amorphous Al85La15 oxide by DFT-r2SCAN (remark: a learned potential made the glass) => static relative permittivity 11.0
a-InHfSnOx (In:Hf:Sn = 55:23:22) by DFT-r2SCAN (remark: a learned potential made the glass) => static relative permittivity 15.7
a-Si-O-N (N/(N+O) = 0.28) by DFT-r2SCAN (remark: a learned potential made the glass) => static relative permittivity 5.13
a-AlHfZrTiOx (Al:Hf:Zr:Ti = 26:25:25:24) by r2SCAN with HSE06's shift (remark: a learned potential made the glass) => calculated Tauc-plot optical bandgap 4.40 eV, refractive index at 633 nm 2.115
a-Ge–Si–Te (29 at.% Ge, 22 at.% Si and 49 at.% Te) by r2SCAN with HSE06's shift (remark: a learned potential made the glass) => refractive index at 1550 nm 3.961
a-Ge–As–Se–S (17 at.% Ge, 22 at.% As, 24 at.% Se and 37 at.% S) by r2SCAN with HSE06's shift (remark: a learned potential made the glass) => refractive index at 1550 nm 2.410
amorphous Zr41Si33Hf26 oxide by r2SCAN with HSE06's shift (remark: a learned potential made the glass) => calculated Tauc-plot optical bandgap 5.44 eV, refractive index at 633 nm 1.927
amorphous Al66Lu20Y14 oxide by r2SCAN with HSE06's shift (remark: a learned potential made the glass) => calculated Tauc-plot optical bandgap 5.56 eV, refractive index at 633 nm 1.787
a-Ge–As–Se (15 at.% Ge, 50 at.% As and 35 at.% Se) by r2SCAN+rVV10 (remark: a learned potential made the glass) => material density 4.523 g/cm^3, Young's modulus (Y) 22.5 GPa, mean coordination number 2.79, average nearest-neighbor bond length 2.447 angstrom, formation energy -0.0242 eV atom⁻¹
amorphous La50Hf39Zr11 oxide by DFT-r2SCAN (remark: a learned potential made the glass) => static relative permittivity 25.0
amorphous Ge25Ga12Te42Se21 by r2SCAN+rVV10 (remark: a learned potential made the glass) => material density 5.146 g/cm^3, Young's modulus (Y) 24.5 GPa, mean coordination number 2.86, average nearest-neighbor bond length 2.589 angstrom, formation energy -0.138 eV atom⁻¹
amorphous Ta51Hf49 oxide by r2SCAN with HSE06's shift (remark: a learned potential made the glass) => calculated Tauc-plot optical bandgap 4.75 eV, refractive index at 633 nm 2.121
a-La-Al-Hf-O-N (cation ratio La:Al:Hf = 55:31:14, N/(N+O) = 0.32) by DFT-r2SCAN (remark: a learned potential made the glass) => static relative permittivity 22.1
a-Ge–Te–Se (29 at.% Ge, 23 at.% Te and 48 at.% Se) by DFT-r2SCAN (remark: a learned potential made the glass) => static relative permittivity 11.9
amorphous Sr40Al30Si30 oxide by DFT-r2SCAN (remark: a learned potential made the glass) => static relative permittivity 9.19
a-LaSiOx (La:Si = 59:41) by r2SCAN+rVV10 (remark: a learned potential made the glass) => material density 5.056 g/cm^3, Young's modulus (Y) 71.9 GPa, avg. CN of cations 5.94, average nearest-neighbor bond length 2.276 angstrom, formation energy -3.50 eV atom⁻¹
a-Ge–As–Te (29 at.% Ge, 5 at.% As and 66 at.% Te) by DFT-r2SCAN (remark: a learned potential made the glass) => static relative permittivity 28.2
a-Si-B-O-N (cation ratio Si:B = 74:26, N/(N+O) = 0.63) by r2SCAN with HSE06's shift (remark: a learned potential made the glass) => calculated Tauc-plot optical bandgap 4.76 eV, refractive index at 633 nm 1.825
a-TiLaOx (Ti:La = 53:47) by r2SCAN with HSE06's shift (remark: a learned potential made the glass) => calculated Tauc-plot optical bandgap 4.40 eV, refractive index at 633 nm 2.174
a-Si₀.₄₉₃B₀.₂₈₈N₀.₂₁₉:H (27 at.% H, ρ = 2.011 g/cm³) by r2SCAN with HSE06's shift (remark: a learned potential made the glass; this method failed a lab check: refractive index) => refractive index at 633 nm 2.950
a-SiZrAlTiOx (Si:Zr:Al:Ti = 57:17:14:12) by r2SCAN with HSE06's shift (remark: a learned potential made the glass) => calculated Tauc-plot optical bandgap 4.47 eV, refractive index at 633 nm 1.680
a-InSiSnOx (In:Si:Sn = 61:28:11) by r2SCAN+rVV10 (remark: a learned potential made the glass) => material density 5.547 g/cm^3, Young's modulus (Y) 95.8 GPa, avg. CN of cations 5.20, average nearest-neighbor bond length 2.033 angstrom, formation energy -2.14 eV atom⁻¹
a-In-Zn-Sn-O (cation ratio In:Zn:Sn = 65:20:15) by DFT-r2SCAN (remark: a learned potential made the glass) => static relative permittivity 15.3
a-SiPZrOx (Si:P:Zr = 71:15:14) by r2SCAN+rVV10 (remark: a learned potential made the glass) => material density 2.667 g/cm^3, Young's modulus (Y) 68.5 GPa, avg. CN of cations 4.20, average nearest-neighbor bond length 1.685 angstrom, formation energy -2.94 eV atom⁻¹